{"compound": "VS2", "space_group": "R3m, rhombohedral", "method": "rVV10", "net magnetization [μB/atom]": 0.29}
{"compound": "CsNa2Bi", "space_group": "Fm-3m, cubic", "system": "(110) face, 11.5 Å thick film", "method": "TM", "computed min. direct gap [eV]": 0.166}
{"compound": "Mg2ZnSi", "system": "(010) film, about 8 Å thick (on the ordered crystal's own axes)", "method": "OFR2", "work function φ [eV]": 4.02}
{"compound": "Mg4VO5", "space_group": "I4/m", "method": "HSE", "remark": "not the ground state", "average volume per atom [Å³/atom]": 9.5}
{"compound": "ScPt2Si", "space_group": "Cmcm, orthorhombic", "system": "(110) face, 6.9 Å thick film", "method": "DFT-LDA", "DOS within ~0.2 eV of E_F [states/eV per atom]": 0.602}
{"compound": "α-TeO2", "system": "substitutional In on the Te site, site fraction 1/8", "method": "HSE", "remark": "doubtful: a missing or small moment may come from starting with too little spin, or none", "computed widest gap in the density of states around E_F [eV]": 3.481, "computed gap between the highest occupied and lowest unoccupied levels [eV]": 0.000, "experimental value": "undoped TeO2 (α, P41212): optical gap 3.75 eV"}
{"compound": "Zn2SnGeP4", "space_group": "I-4, tetragonal", "method": "mBEEF", "computed widest gap in the density of states around E_F [eV]": 1.570, "computed gap between the highest occupied and lowest unoccupied levels [eV]": 1.570}
{"compound": "LiCrBr4", "space_group": "P2/m, monoclinic", "system": "2D form, 1 ML", "method": "rVV10", "net magnetization [μB/atom]": 0.50}
{"compound": "Ca2Sb2O7", "space_group": "Imma", "system": "P substituting for O (2-fold site), 1 in 28", "method": "SCAN+rVV10", "total spin moment per cell [μB]": 1, "max. atomic spin moment m_s [μB]": 0.353}
{"compound": "W2Al5", "space_group": "P4/mbm, tetragonal", "system": "neutral W-site vacancy, supercell of 42 atoms", "method": "mBEEF", "DOS within ~0.4 eV of E_F [states/eV per atom]": 0.411}
{"compound": "GaAlBP3", "space_group": "Imm2, orthorhombic", "method": "HSE", "length of lattice vector a [angstrom]": 5.093, "cell length b [angstrom]": 15.93, "length of lattice vector c [angstrom]": 3.594, "theoretical density [g/cm³]": 3.222, "average distance from each atom to its closest neighbor [angstrom]": 2.200, "P–neighbour distance averaged over the 4 closest atoms [angstrom]": 2.242}
{"compound": "ZnO", "space_group": "R3m", "method": "GGA-PBEsol", "computed widest gap in the density of states around E_F [eV]": 0.665, "computed gap between the highest occupied and lowest unoccupied levels [eV]": 0.665, "experimental value": "ZnO (P63mc): band gap 3.2 eV (300 K)"}
{"compound": "MgHg2Te3", "space_group": "Cc", "method": "HSE", "computed widest gap in the density of states around E_F [eV]": 0.996, "computed gap between the highest occupied and lowest unoccupied levels [eV]": 0.996}
{"compound": "La3GeS2", "space_group": "Immm, orthorhombic", "system": "(001) face, 18.8 Å thick film", "method": "GGA-PBEsol", "computed VBM–CBM gap [eV]": 0.00}
{"compound": "LaCu2Zn4", "space_group": "I4/mmm, tetragonal", "system": "substitutional Y on the La site, site fraction 1/4", "method": "PET-MAD-S 1.6 (machine-learned potential)", "substitutional energy [eV]": -0.18}
{"compound": "YSc2Cu", "space_group": "Cmcm, orthorhombic", "system": "(110) face, 8.5 Å thick film", "method": "vdW-DF2", "work function φ [eV]": 2.55}